crystal	symmetry	system	theory	remark	(0/1+) CTL above the VBM [eV]	(0/1+) CTL below the CBM [eV]
BT4 (BaTi<sub>4</sub>O<sub>9</sub>)	Pmmn	Ti self-interstitial (Ti<sub>i</sub>)	HSE06 hybrid DFT	further charges may be stable	4.25	0.22